First-principles data

crystal & symmetry & case & method & remark & surface energy σ [J/m2] \\
\hline
AgCd$_{2}$GaS$_{4}$ & I$\bar{4}$2m, tetragonal & (001) surface plane & r2SCAN+rVV10 & - & 0.69 \\
Hg$_{8}$MnTe$_{12}$Zn$_{3}$ & P1, triclinic & (10$\bar{1}$) surface plane & r2SCAN+rVV10 & - & 0.40 \\
CoFe$_{6}$Ge & R$\bar{3}$m, rhombohedral & (01$\bar{1}$8) surface plane & DFT-r2SCAN & - & 2.17 \\
H-phase CSTi$_{2}$ & - & (10$\bar{1}$1) surface plane & r2SCAN+rVV10 & - & 2.35 \\
Cu$_{4}$Ni$_{3}$Zn & C2/m, monoclinic & (001) surface plane & DFT-r2SCAN & - & 1.86 \\
Hf$_{14}$NbO$_{32}$Zr & P1, triclinic & (01$\bar{2}$) surface plane & DFT-r2SCAN & may be polar & 1.53 \\
RuAl2 & I4/mmm & (110) surface & DFT-r2SCAN & - & 1.93 \\
Cu6FeTiSe8 & P-42m & (001) surface & DFT-r2SCAN & - & 0.48 \\
AgCu$_{4}$La & Cmmm, orthorhombic & (010) surface plane & DFT-r2SCAN & - & 1.07 \\
AlMg$_{14}$Zn & P$\bar{6}$m2, hexagonal & (10$\bar{1}$0) surface plane & DFT-r2SCAN & - & 0.69 \\
N$_{6}$Ta$_{3}$Y & P2$_{1}$/m, monoclinic & (201) surface plane & DFT-r2SCAN & - & 1.13 \\
I$_{2}$Te$_{2}$V & C2/m, monoclinic & (20$\bar{1}$) surface plane & r2SCAN+D4 & perhaps lowered by a distortion & 0.20 \\